Simulation summary

compound  space group  case  method  remark  result
non-crystalline Ga-Zn oxide of metal composition Ga:Zn = 1:1  -  Ga atom (neighbours O at 1.83, 1.84, 1.85 and 1.86 Å; nearest metal Ga at 2.99 Å; 4.79 Å from the defect) at an O vacancy holding one H (charge 0; as H on metal; the missing O was bonded to 1 Ga and 3 Zn; nearest metals Zn at 1.8 Å, Ga at 1.9 Å, Zn at 1.9 Å, Zn at 2.0 Å and Zn at 3.7 Å)  r2SCAN  a learned potential made the glass; it may ionize in a larger cell; this form is never the stable one in HSE06  net s spin on the atom (in its PAW sphere) 0.004 electrons; net p spin on the atom (in its PAW sphere) 0.003 electrons; net d spin on the atom (in its PAW sphere) 0.001 electrons
reaction Ru(CH2CHCHCH2)(PhEt)* → Ru(cyclo[C(CHCH3)CHCHCHCHCH])(CH2CHCHCH2)* + H* on Ru(0001) precovered with 5.0 O per nm²  -  1.59 nm² cell, PhEt: ethylbenzene  harmonic transition-state theory on RPBE//rev-vdW-DF2  a pose with a barely broken bond is lower; an adsorbed state may be short-lived; may be too fast, as any rise to the separated fragments isn't counted; the reactant is unbound in this method, so this means little  log10 of the forward rate constant in s⁻¹ (200 °C) 9.9; log10 of the forward rate constant in s⁻¹ (300 °C) 10.5; log10 of the forward rate constant in s⁻¹ (400 °C) 11.0
Al1 N1  -  Ga replacing Al neighboring Mg replacing Al (Ga_Al–Mg_Al), charge -1, atom: Ga with 4 N at 1.91 to 1.96 Å, part of the defect  PBEsol ΔSCF on r²SCAN geometries  such values missed their lab check, which had only other elements  core-level Ga 2p binding-energy shift (relative to Ga on Al's site at charge 0) -0.57 eV
gaseous Pt(NH2)F5  -  -  PBE0-D3(BJ)//ωB97X-D3(BJ)  the singlet is spin-contaminated, so the true gap may be twice this; strong spin-orbit coupling is left out  energy of the singlet relative to the triplet 4.8 kJ/mol
a shorted capacitor of wurtzite Al0.86Sc0.14N (0001) between WSi2(110) electrodes  -  8 cation planes thick, ordered alloy with zigzag chains of the rarer cation, tetragonal WSi2 strained to fit the film, abrupt single-domain model, at the interface that the polarization points away from  r²SCAN+rVV10  not checked against measurements; the electrode is strained by up to 7.7%; an electrode reconstructed  areal density of contacts from the film's N to the electrode's Si 6.6 per nm²; shortest length of contacts from the film's N to the electrode's Si 1.81 Å; mean length of contacts from the film's N to the electrode's Si 1.82 Å; areal density of contacts from the film's N to the electrode's W 4.9 per nm²; shortest length of contacts from the film's N to the electrode's W 2.15 Å; mean length of contacts from the film's N to the electrode's W 2.27 Å
reaction Rh(acac)(CO)2* + O* → Rh(CH3C(O)CHC(CH2)O)(CO)2* + OH* on Rh(100)  -  acac: acetylacetonate  RPBE//rev-vdW-DF2  this method puts whole depositions too far uphill  reaction energy (each species adsorbed separately) -0.13 eV
galena (PbS)  Fm-3m, #225  Te replacing S (Te_S), atoms exchanged with reservoirs of the pure elements  HSE06  not checked against measurements  formation energy with Fermi level in mid gap 0.67 eV; most stable charge with Fermi level in mid gap 0.00 e; formation energy with Fermi level at valence band top (charge 0) 0.67 eV
Ho-doped tetragonal (P42/nmc) HfO2 with Ho on 12.5% of cation sites and compensating vacancies on 3.12% of O sites  -  0 GPa, Hf28Ho4O62 quasirandom supercell, single configuration  LDA  the same calculation in r2SCAN+rVV10 missed its lab check; the tetragonal cell is distorted, and is tetragonal only on average  energy relative to the polar Pca21 phase -20.1 meV per formula unit